Crystal & System & Theory & Remark & Result \\
\hline
ZrO$_{2}$ in the polar orthorhombic phase (space group Pca2_1, No. 29) with uncompensated V_O on 6.25% of O sites & fully relaxed (zero stress), Zr$_{32}$O$_{60}$ supercell, single ferroelectric domain, Voigt axes 1 ∥ long lattice vector and 3 ∥ P counted from fluorite & r²SCAN+rVV10 & not checked against measurements & d$_{33}$ -7.4 pm/V; d$_{31}$ -0.5 pm/V; d$_{32}$ -2.5 pm/V; d$_{15}$ -2.2 pm/V; d$_{24}$ 7.8 pm/V; d33,f (clamped film, along c) -8.55 pm/V \\
In-doped wurtzite GaN with In on 16.7% of cation sites & fully relaxed, single Ga$_{40}$In$_{8}$N$_{48}$ SQS, single domain & DFT (r2SCAN) & the same calculation in r2SCAN+rVV10 missed its lab check & d$_{33}$ 3.2 pm/V; d$_{31}$ -1.7 pm/V; d$_{15}$ -3.6 pm/V; d33,f (clamped film, along c) 2.31 pm/V \\
B/Y co-substituted wurtzite AlN with cation-site fractions of 12.5% B and 12.5% Y & fully relaxed, single Al$_{36}$B$_{6}$Y$_{6}$N$_{48}$ SQS, single domain & DFT (r2SCAN) & the same calculation in r2SCAN+rVV10 missed its lab check & d$_{33}$ 9.2 pm/V; d$_{31}$ -4.0 pm/V; d$_{15}$ -4.7 pm/V; d33,f (clamped film, along c) 5.77 pm/V \\
wurtzite AlN with Zn on 4.17% of the cation sites and Zr on 4.17% of the cation sites & stress-free, one quasi-random Al44Zn2Zr2N48 cell, single domain & DFT (PBEsol) & the same calculation in r2SCAN+rVV10 missed its lab check & d$_{33}$ 7.5 pm/V; d$_{31}$ -3.0 pm/V; d$_{15}$ -3.4 pm/V; d33,f (clamped film, along c) 5.36 pm/V \\
Mg/Si co-substituted wurtzite Al$_{0.67}$Sc$_{0.33}$N with cation-site fractions of 8.33% Mg and 8.33% Si & fully relaxed, single Al$_{24}$Sc$_{16}$Si$_{4}$Mg$_{4}$N$_{48}$ SQS, single domain & DFT (PBEsol) & the same calculation in r2SCAN+rVV10 missed its lab check & d$_{33}$ 37.3 pm/V; d$_{31}$ -13.1 pm/V; d$_{15}$ -2.8 pm/V; d33,f (clamped film, along c) 17.06 pm/V \\
Fe-doped polar orthorhombic ZrO$_{2}$ (Pca2₁) with Fe on 18.8% of cation sites and charge-compensating vacancies on 4.69% of O sites & cell and ions relaxed to zero stress, single Zr$_{26}$Fe$_{6}$O$_{61}$ SQS cell, single-domain state, 1 along the long axis, 3 along P measured from the fluorite phase & DFT (r2SCAN) & not checked against measurements & d$_{33}$ -5.4 pm/V; d$_{31}$ -8.6 pm/V; d$_{32}$ -3.3 pm/V; d$_{15}$ -9.9 pm/V; d$_{24}$ 10.0 pm/V; d33,f (clamped film, along c) -7.78 pm/V \\
polar orthorhombic (Pca21) Hf0.5Zr0.5O2 with Ni on 6.25% of the cation sites and compensating vacancies on 3.12% of the O sites & stress-free, one quasi-random Hf15Zr15Ni2O62 cell, single domain, axis 1 the long one and 3 along the polarization as counted from fluorite & DFT-LDA & not checked against measurements; the gap is narrow, which makes responses unsure & d$_{33}$ -1.8 pm/V; d$_{31}$ 0.7 pm/V; d$_{32}$ -2.5 pm/V; d$_{15}$ 0.5 pm/V; d$_{24}$ 10.2 pm/V; d33,f (clamped film, along c) -2.47 pm/V \\
Gd,Si-codoped polar orthorhombic (Pca2_1) ZrO$_{2}$ with Gd on 6.25% and Si on 3.12% of the cation sites and compensating vacancies on 1.56% of the O sites & cell and ions relaxed to zero stress, single Zr$_{29}$Gd$_{2}$SiO$_{63}$ SQS cell, single-domain state, 1 along the long axis, 3 along P measured from the fluorite phase & hybrid DFT (HSE06) & not checked against measurements; functionals disagree widely & d$_{33}$ -0.1 pm/V; d33,f (clamped film, along c) -1.07 pm/V \\